Relaxed structures from a DFT study of one H atom on free-standing monolayer h-BN with a 21.8° tilt boundary of pentagons and heptagons, with B-B bonds; the relaxed defect's two sides differ

They can include metastable forms, forms that only their symmetry keeps from distorting, and reference structures, such as a clean host or a free molecule. Many lattices were held, and may come from another functional. Learned potentials proposed many of the starting structures, and made any amorphous part.

A sheet (48 B, 1 H and 48 N atoms, net moment 1 μB), relaxed in r2SCAN+rVV10:
97
Lattice="13.2462 0 0 0 19.3225 0 0 0 14" pbc="T T F"
N 3.388 9.661 5.422
N 10.011 9.661 5.409
B 10.874 8.553 5.54
B 10.874 10.769 5.542
B 4.25 8.553 5.556
N 5.623 8.946 5.604
N 12.248 8.945 5.589
N 5.623 10.377 5.603
N 12.248 10.377 5.59
B 4.25 10.77 5.553
B 1.994 9.661 5.687
B 8.618 9.661 5.683
N 3.76 7.263 5.789
N 10.383 7.264 5.776
B 0.018 7.976 5.829
B 6.64 7.977 5.839
N 1.427 8.297 5.845
N 8.05 8.299 5.845
N 1.427 11.025 5.843
N 8.05 11.023 5.846
B 0.018 11.347 5.829
B 6.64 11.345 5.838
N 3.76 12.061 5.784
N 10.383 12.058 5.778
B 2.334 7.134 5.939
B 8.958 7.138 5.936
B 2.334 12.189 5.935
B 8.958 12.184 5.938
N 6.146 6.601 6.041
N 12.77 6.597 6.024
N 6.146 12.722 6.039
N 12.77 12.725 6.025
B 4.733 6.252 6.072
B 11.357 6.254 6.057
B 4.733 13.071 6.068
B 11.357 13.068 6.06
N 1.866 5.797 6.222
N 8.489 5.805 6.232
N 1.866 13.526 6.218
N 8.489 13.517 6.233
B 0.454 5.521 6.273
B 7.077 5.528 6.294
B 0.454 13.802 6.273
B 7.077 13.794 6.294
N 4.253 4.936 6.401
N 10.877 4.94 6.392
N 4.253 14.387 6.397
N 10.877 14.382 6.395
B 2.817 4.728 6.469
B 9.442 4.739 6.476
B 2.818 14.595 6.465
B 9.442 14.583 6.478
B 11.825 3.875 6.638
N 6.61 4.188 6.597
N 13.231 4.178 6.564
N 6.61 15.134 6.596
N 13.231 15.145 6.564
B 11.825 15.447 6.64
B 5.204 3.875 6.656
B 5.205 15.448 6.654
N 2.34 3.419 6.83
N 8.964 3.436 6.849
N 2.34 15.904 6.827
B 0.916 3.123 6.869
B 7.545 3.139 6.899
N 8.964 15.886 6.852
B 0.916 16.2 6.868
B 7.545 16.184 6.9
N 4.744 2.537 6.969
N 11.359 2.542 6.959
N 4.744 16.785 6.967
N 11.359 16.78 6.961
B 3.318 2.402 7.144
B 9.935 2.414 7.148
B 3.318 16.92 7.141
B 5.659 1.402 7.174
B 12.266 1.405 7.163
N 0.424 1.782 7.198
N 7.066 1.79 7.213
B 9.935 16.908 7.15
N 0.424 17.54 7.197
N 7.066 17.533 7.213
B 5.659 17.921 7.173
B 12.266 17.917 7.164
N 5.12 0 7.326
N 11.723 0 7.324
B 3.683 0 7.57
B 10.284 0 7.563
B 8.057 0.83 7.556
B 1.442 0.853 7.583
N 2.851 1.17 7.636
N 9.456 1.179 7.62
N 9.456 18.143 7.621
N 2.852 18.152 7.632
B 1.444 18.469 7.577
B 8.057 18.492 7.556
H 1.083 0.004 8.591

A sheet (48 B, 1 H and 48 N atoms, net moment 1 μB), relaxed in r2SCAN+rVV10:
97
Lattice="13.2462 0 0 0 19.3225 0 0 0 14" pbc="T T F"
N 3.396 9.663 5.903
N 10.02 9.663 5.881
B 4.26 8.555 6.038
B 10.884 8.556 6.027
B 10.884 10.77 6.033
N 5.633 8.947 6.082
N 12.257 8.948 6.083
N 5.634 10.378 6.089
N 12.257 10.377 6.087
B 4.259 10.77 6.051
B 2.006 9.662 6.196
B 8.63 9.663 6.172
N 3.769 7.27 6.298
N 10.392 7.27 6.283
B 6.65 7.984 6.338
N 8.06 8.305 6.344
N 3.769 12.052 6.322
N 10.393 12.054 6.298
B 8.968 7.146 6.449
B 0.027 7.987 6.351
N 1.437 8.306 6.367
N 1.436 11.016 6.38
N 8.061 11.019 6.352
B 0.027 11.336 6.365
B 6.651 11.34 6.35
B 2.345 7.149 6.474
B 2.345 12.173 6.496
B 8.969 12.177 6.464
B 4.744 6.267 6.603
B 11.366 6.271 6.601
N 6.156 6.612 6.559
N 12.778 6.617 6.574
N 6.156 12.71 6.582
N 12.778 12.705 6.597
B 4.744 13.054 6.631
B 11.366 13.052 6.621
B 7.088 5.544 6.829
N 1.876 5.825 6.798
N 8.499 5.819 6.765
N 1.876 13.495 6.828
N 8.499 13.503 6.786
H 1.343 19.317 6.827
B 0.463 5.554 6.86
B 0.463 13.766 6.888
B 7.088 13.778 6.852
B 2.829 4.761 7.049
B 9.451 4.758 7.025
N 4.265 4.961 6.967
N 10.884 4.963 6.958
N 4.265 14.359 6.998
N 10.885 14.358 6.982
B 9.451 14.564 7.049
N 6.622 4.208 7.145
B 2.829 14.558 7.082
B 5.218 3.9 7.219
B 11.833 3.905 7.224
N 13.237 4.223 7.184
N 6.622 15.113 7.171
N 13.237 15.097 7.213
B 5.218 15.42 7.247
B 11.834 15.416 7.249
B 7.554 3.154 7.437
N 2.35 3.458 7.414
N 8.973 3.453 7.394
N 2.35 15.863 7.444
N 8.973 15.868 7.419
N 4.76 2.562 7.529
N 11.368 2.565 7.518
B 0.922 3.169 7.465
B 0.922 16.152 7.492
B 7.555 16.168 7.46
N 11.368 16.757 7.539
N 4.76 16.759 7.553
B 5.671 1.412 7.698
B 12.274 1.422 7.692
N 0.425 1.821 7.723
N 7.076 1.8 7.731
B 3.332 2.431 7.669
B 9.943 2.427 7.678
B 3.332 16.891 7.693
B 9.943 16.895 7.699
N 0.425 17.502 7.741
N 7.076 17.523 7.748
B 5.671 17.91 7.711
B 12.275 17.9 7.705
N 5.137 0.001 7.821
N 11.739 0.001 7.818
B 1.462 0.852 7.855
B 1.462 18.472 7.865
B 3.693 0.001 8
B 10.298 0.001 8.05
B 8.068 0.832 8.047
N 2.858 1.163 8.026
N 2.858 18.162 8.04
N 9.466 1.178 8.106
N 9.466 18.147 8.119
B 8.068 18.494 8.055

A sheet (48 B, 1 H and 48 N atoms, net moment 1 μB), relaxed in r2SCAN+rVV10:
97
Lattice="13.2462 0 0 0 19.3225 0 0 0 14" pbc="T T F"
N 3.4 9.658 5.871
N 10.022 9.658 5.858
B 4.263 8.55 6.008
B 10.885 8.552 6.014
N 12.26 10.374 6.045
B 4.263 10.766 6.012
B 10.886 10.766 5.987
N 5.636 8.942 6.057
N 12.259 8.944 6.061
B 8.631 9.66 6.144
N 5.637 10.373 6.059
H 12.348 18.182 6.109
B 2.008 9.658 6.151
N 10.396 12.055 6.226
N 3.772 7.262 6.255
N 10.393 7.269 6.28
B 0.029 7.98 6.318
B 6.652 7.979 6.315
N 1.439 8.299 6.321
N 8.062 8.302 6.328
N 1.439 11.018 6.318
N 8.064 11.02 6.304
B 0.03 11.34 6.298
B 6.654 11.34 6.301
N 3.773 12.052 6.264
B 2.347 7.139 6.421
B 8.969 7.144 6.442
B 2.348 12.177 6.423
B 8.971 12.181 6.394
N 6.158 6.605 6.531
N 12.781 6.609 6.544
N 6.16 12.714 6.514
N 12.783 12.716 6.501
B 11.37 13.059 6.528
B 4.746 6.257 6.559
B 11.368 6.267 6.588
B 4.748 13.058 6.558
N 1.878 5.809 6.729
N 1.88 13.508 6.729
N 8.502 13.512 6.698
B 0.466 5.537 6.803
B 7.088 5.537 6.809
N 8.5 5.816 6.76
B 0.469 13.786 6.771
B 7.09 13.787 6.769
N 4.266 4.946 6.905
N 4.269 14.367 6.912
N 10.889 14.369 6.874
B 9.454 14.576 6.948
B 2.83 4.744 6.977
B 9.451 4.756 7.027
N 10.886 4.962 6.952
B 2.835 14.569 6.993
N 6.62 4.199 7.118
N 13.243 4.202 7.119
N 0.001 15.128 7.068
N 6.622 15.125 7.081
B 11.839 15.431 7.121
B 5.215 3.885 7.166
B 11.836 3.902 7.205
B 5.217 15.433 7.161
N 2.352 3.438 7.34
N 8.974 15.881 7.316
B 0.932 3.144 7.397
B 7.552 3.15 7.432
N 8.972 3.453 7.405
N 2.36 15.868 7.377
B 0.941 16.172 7.397
B 7.555 16.179 7.37
N 11.368 16.763 7.423
N 4.752 2.546 7.469
N 11.37 2.572 7.53
N 4.755 16.768 7.484
B 12.299 17.948 7.464
B 3.324 2.412 7.629
B 9.947 16.906 7.597
B 5.662 1.405 7.669
B 12.279 1.429 7.684
N 0.448 1.793 7.692
N 7.069 1.796 7.726
B 9.944 2.432 7.704
B 3.33 16.895 7.673
N 0.468 17.516 7.707
N 7.075 17.531 7.679
B 5.664 17.913 7.662
N 11.732 0.034 7.819
N 5.115 19.319 7.803
B 10.296 0.012 8.043
B 1.441 0.822 8.01
N 9.471 18.151 8.045
B 1.45 18.483 8.039
B 8.068 18.494 8.007
B 3.675 19.316 8.039
B 8.064 0.832 8.052
N 2.84 1.169 8.069
N 9.461 1.186 8.142
N 2.85 18.136 8.129

A sheet (48 B, 1 H and 48 N atoms, net moment 1 μB), relaxed in r2SCAN+rVV10:
97
Lattice="13.2462 0 0 0 19.3225 0 0 0 14" pbc="T T F"
H 0.667 19.313 5.656
N 3.393 9.664 6.123
N 10.017 9.664 6.121
B 4.256 8.555 6.253
B 10.88 8.555 6.251
N 5.63 8.947 6.303
N 12.253 8.947 6.305
N 5.63 10.378 6.31
N 12.253 10.378 6.313
B 4.256 10.771 6.265
B 10.88 10.771 6.266
B 2.001 9.663 6.403
B 8.624 9.662 6.397
N 3.765 7.266 6.493
N 10.389 7.265 6.489
B 6.646 7.979 6.544
N 3.765 12.057 6.518
N 10.389 12.058 6.519
B 8.964 7.139 6.648
B 0.023 7.98 6.55
N 1.433 8.302 6.563
N 8.056 8.3 6.555
N 1.433 11.022 6.577
N 8.056 11.022 6.571
B 0.023 11.343 6.568
B 6.646 11.344 6.562
N 6.152 6.603 6.746
B 2.341 7.141 6.656
B 2.341 12.182 6.681
B 8.964 12.182 6.678
B 4.739 6.257 6.782
B 11.363 6.258 6.783
N 12.775 6.604 6.754
N 6.152 12.718 6.777
N 12.775 12.717 6.784
B 4.74 13.064 6.814
B 11.363 13.063 6.819
N 8.495 5.807 6.946
B 0.46 5.533 7.016
B 7.083 5.531 7.006
N 1.871 5.809 6.956
N 1.872 13.512 6.989
N 8.495 13.512 6.985
B 0.46 13.788 7.05
B 7.083 13.789 7.042
N 4.259 4.945 7.123
N 10.882 4.945 7.125
B 2.824 4.744 7.203
B 9.447 4.742 7.198
N 4.259 14.375 7.16
N 10.882 14.374 7.166
B 2.824 14.577 7.238
B 9.447 14.577 7.238
N 6.614 4.192 7.312
N 13.237 4.194 7.324
N 6.615 15.128 7.348
B 5.209 3.883 7.378
B 11.832 3.884 7.386
N 13.238 15.126 7.36
B 5.209 15.438 7.412
B 11.832 15.437 7.422
B 0.924 3.143 7.627
B 7.548 3.141 7.614
N 2.345 3.44 7.576
N 8.968 3.438 7.569
N 2.346 15.881 7.609
N 8.969 15.882 7.606
B 7.548 16.18 7.647
N 4.745 2.547 7.695
N 11.368 2.548 7.704
B 0.925 16.178 7.658
N 4.746 16.775 7.722
N 11.369 16.774 7.731
B 5.655 1.406 7.891
B 12.277 1.408 7.904
N 0.44 1.794 7.942
N 7.064 1.791 7.924
B 3.319 2.418 7.87
B 9.941 2.418 7.871
B 3.319 16.905 7.896
B 9.941 16.905 7.899
N 7.064 17.532 7.946
B 5.655 17.917 7.907
B 12.278 17.917 7.919
N 5.107 0.001 8.037
N 11.73 0.002 8.049
N 0.441 17.529 7.964
B 3.667 0.002 8.272
B 10.289 0.003 8.278
B 1.437 0.833 8.268
B 8.059 0.832 8.263
N 2.836 1.18 8.326
N 9.457 1.181 8.328
N 2.836 18.148 8.34
N 9.458 18.148 8.344
B 1.438 18.494 8.278
B 8.059 18.495 8.274
